Calculated properties

compound	case	method	remark	C_Q(¹¹⁵In) [MHz]
InGaZnO₄ in the amorphous phase	In atom (bonded to 6 O at 2.12 to 2.43 Å), defect-free, quenched sample 6	LAK on r²SCAN geometries	such values missed their lab check, which had only other elements; a learned potential made the glass; the sign means little, as η is near 1	-152